Relaxed structures from a DFT study of an ordered monolayer of the aminosilane C16H34F3NSi (O-H* + R-SiMe2(NMe2) → O-SiMe2R* + HNMe2, R = 12,12,12-trifluorododecyl) on 4H-SiC(0001), with one OH on each top Si atom

They can include metastable forms, forms that only their symmetry keeps from distorting, and reference structures, such as a clean host or a free molecule. Many lattices were held, and may come from another functional. Learned potentials proposed many of the starting structures, and made any amorphous part.

A slab (24 C, 12 H, 6 O and 24 Si atoms), relaxed in rev-vdW-DF2 with the first 18 atoms held:
66
Lattice="-5.3259 6.1498 0 -5.3259 -3.0749 0 0 0 48" pbc="T T F"
H -2.663 -1.537 1
H -5.326 0 1
H 0 0 1
H -7.989 1.538 1
H -2.663 1.538 1
H -5.326 3.075 1
C -2.663 -1.538 2.098
C -5.326 0 2.098
C 0 0 2.098
C -7.989 1.537 2.098
C -2.663 1.537 2.098
C -5.326 3.075 2.098
Si -4.438 -1.538 2.729
Si -7.101 0 2.729
Si -1.775 0 2.729
Si -4.438 1.537 2.729
Si -7.101 3.075 2.729
Si -4.438 4.612 2.729
C -4.438 -1.536 4.625
C -7.101 -0.001 4.625
C -1.775 -0.001 4.625
C -4.438 1.538 4.625
C -7.101 3.074 4.625
C -4.438 4.613 4.625
Si -5.326 -3.073 5.259
Si -5.326 0.002 5.259
Si -7.989 1.536 5.259
Si -2.663 1.536 5.259
Si -5.326 3.077 5.259
Si -7.989 4.611 5.259
C -5.326 -3.071 7.151
C -5.326 0.004 7.15
C -7.989 1.532 7.15
C -2.663 1.532 7.15
C -5.326 3.079 7.15
C -7.989 4.607 7.15
Si -6.214 -1.531 7.791
Si -3.551 -0.007 7.79
Si -6.214 1.544 7.791
Si -8.877 3.068 7.791
Si -3.551 3.068 7.79
Si -6.214 4.619 7.791
C -6.208 -1.519 9.691
C -3.544 -0.018 9.691
C -6.207 1.556 9.69
C -8.871 3.057 9.691
C -3.545 3.057 9.69
C -6.208 4.631 9.691
Si -5.313 -3.053 10.306
Si -5.313 0.022 10.306
Si -7.976 1.516 10.306
Si -2.65 1.516 10.306
Si -5.313 3.096 10.306
Si -7.976 4.591 10.306
O -5.209 -2.962 11.971
O -5.206 0.114 11.971
O -7.872 1.428 11.971
O -2.546 1.426 11.971
O -5.208 3.188 11.971
O -7.87 4.499 11.971
H -6.018 0.493 12.379
H -0.697 0.49 12.378
H -8.683 1.049 12.379
H -3.359 1.048 12.379
H -6.022 3.565 12.379
H -8.682 4.123 12.381
